Calculated properties

[r2SCAN meta-GGA] cadmium zinc selenide (CdZn4Se5) (P3m1, #156): frequency of the strongest IR mode = 196 cm^-1, integrated intensity of the strongest infrared absorption band = 696 km/mol, total IR intensity = 1680 km/mol, largest ω_LO among the polar modes = 246 cm^-1
[r2SCAN meta-GGA] FeCoAl12 (Amm2) (remark: without LO-TO splitting): highest phonon wavenumber at q = 0 (without LO–TO splitting) = 463 cm^-1
[r2SCAN meta-GGA] Ge1 Na5 P3 (P2_1/c, #14): P rms displacement from equilibrium along a, ⟨u_a²⟩^(1/2), at 298 K = 0.110 Å, √⟨u_b²⟩ of P at 298 K = 0.112 Å, root mean square atomic displacement (P, ∥ c, 298 K) = 0.109 Å
[r2SCAN meta-GGA] scandium nickel arsenide (ScNiAs) (F-43m, #216): high-frequency dielectric constant = 16.0, ionic permittivity = 3.61, optical refractive index = 4.00, refractive index anisotropy (Δn) = 0.000, sub-gap reflectivity R = 0.360, electronic polarisability = 9.67 Å³ per formula unit
[HSE06 hybrid DFT] SrBiCuS3 (Pnma): high-frequency dielectric constant = 7.78, optical refractive index = 2.79, refractive index anisotropy (Δn) = 0.122, sub-gap reflectivity R = 0.223, electronic polarisability = 22.3 Å³ per formula unit
[r2SCAN and r2SCAN+rVV10] thallium silver iodide (TlAgI2) (I4/mcm, #140): high-frequency dielectric constant = 6.13, ionic permittivity = 10.9, optical refractive index = 2.48, refractive index anisotropy (Δn) = 0.064, sub-gap reflectivity R = 0.180, electronic polarisability = 19.8 Å³ per formula unit
[HSE06+SOC] SbF5 (C2/c), holes (remark: The holes are so heavy that they may hop rather than move in bands, which the calculation assumes): absolute Seebeck coefficient S(T = 900 K) at doping level N = 1e+18 cm⁻³ = 879 μV K⁻¹, absolute Seebeck coefficient S(T = 900 K) at doping level N = 1e+19 cm⁻³ = 681 μV K⁻¹, absolute Seebeck coefficient S(T = 900 K) at doping level N = 1e+20 cm⁻³ = 482 μV K⁻¹, absolute Seebeck coefficient S(T = 900 K) at doping level N = 1e+21 cm⁻³ = 282 μV K⁻¹
[r2SCAN+U] magnesium iron fluoride (Mg2FeF6) (P4_2/mnm, #136): constant-volume specific heat capacity at 298 K = 0.847 J/(g K)